BaSnO2 (Cmc21); DFT (PBE); electron effective mass m*: 0.50 m0
ordered Ca0.5Sr0.5HfO3 (Pmm2), on the lattice of CaSrTi2O6; r2SCAN meta-GGA; electron effective mass m*: 0.60 m0
La3Y3TaNbSe14 (P1); revTPSS (remark: doubtful); electron effective mass m*: 1.28 m0
Al2PSb (R3m), -3% uniaxial strain along [0001], other dimensions held; GLLB-SC (remark: doubtful); electron effective mass m*: 0.35 m0
Na4SeSO8 (F222); r²SCAN+D3(BJ); electron effective mass m*: 0.64 m0
ordered Rb0.5Li0.5TaO3 (Pmm2), -1% uniaxial strain along [100]; DFT (PBEsol); electron effective mass m*: 0.45 m0
aluminium trichloride, freestanding sheet, -1% biaxial strain in its plane; DFT (PBE) (remark: doubtful); electron effective mass m*: 1.57 m0
Mg2SiO4 (P-3m1); r2SCAN meta-GGA; electron effective mass m*: 0.42 m0
ordered Mg0.25Cd0.25Zn0.5O (P1), P1 order with 73% unlike pairs; PBE+D3(BJ); electron effective mass m*: 0.18 m0
ordered In0.5Ga0.5S, freestanding sheet; WC; electron effective mass m*: 0.21 m0
ordered Sn0.25Ge0.125Si0.625 (Cmm2); DFT-LDA (remark: doubtful: the gap is so narrow that the bands may be inverted); electron effective mass m*: 0.57 m0
GeSn2N4 (P21/m), +1.5% uniaxial strain along [001]; r2SCAN meta-GGA; electron effective mass m*: 0.15 m0
InGaAlP3 (Cm); r2SCAN meta-GGA; electron effective mass m*: 0.37 m0
YGaN2 (R-3m), on the lattice of ScGaN2; optB88-vdW; electron effective mass m*: 0.38 m0
Cd5HgS5Se (P3m1), at 0.5 GPa; r2SCAN meta-GGA; electron effective mass m*: 0.12 m0
Ge2SSe (P21/c); DFT-LDA; electron effective mass m*: 0.20 m0
Al4Sb3Bi (Pmm2); DFT-LDA; electron effective mass m*: 0.32 m0
lutetium orthoniobate (I4_1/amd); r²SCAN+rVV10; electron effective mass m*: 1.03 m0
TiSi2C3 (P3m1), -3% biaxial strain in the (0001) plane; DFT (PBE); electron effective mass m*: 0.60 m0
ordered GeS0.25Se0.5Te0.25 (Pm), -1% biaxial strain in the (001) plane; rev-vdW-DF2; electron effective mass m*: 0.23 m0
ordered Sc0.5Al0.5N (Pna2_1), -2.25% biaxial strain in the (100) plane; DFT (PBEsol) (remark: doubtful); electron effective mass m*: 0.94 m0
Se3Cl2 (P2_1/c), +1.2% uniaxial strain along [100]; SCAN; electron effective mass m*: 0.95 m0
MgZnSc4O8 (F-43m); rev-vdW-DF2; electron effective mass m*: 0.56 m0
Ga2Al2SiO8 (Cm), +1.5% biaxial strain in the (001) plane; r2SCAN meta-GGA; electron effective mass m*: 0.37 m0
ordered Ga0.25Al0.75P0.75As0.25 (R3m), +2.4% uniaxial strain along [0001]; r²SCAN+D3(BJ); electron effective mass m*: 0.33 m0
Sb2STe2 (R3m); PBEsol+D3(BJ) (remark: doubtful: the gap is so narrow that the bands may be inverted); electron effective mass m*: 0.14 m0
rutile (titanium(IV) oxide), +1.2% biaxial strain in the (110) plane; GFN1-xTB (tight binding); electron effective mass m*: 1.21 m0 [experimental value: unstrained TiO2 (anatase, I41/amd): electron mass 1 m_e (approximate)]
ordered In0.5Ga0.25Al0.25N (P3m1), -1.2% uniaxial strain along [0001]; DFT (PBEsol); electron effective mass m*: 0.10 m0
Li2SnMoO6 (R3); DFT (PBE) (remark: doubtful); electron effective mass m*: 0.96 m0
AlGa3O6 (R3), -1.5% biaxial strain in the (0001) plane; DFT-LDA; electron effective mass m*: 0.30 m0
InPS4 (I-4); RPBE; electron effective mass m*: 0.46 m0
ZrSiC2 (P3m1); LAK; electron effective mass m*: 0.56 m0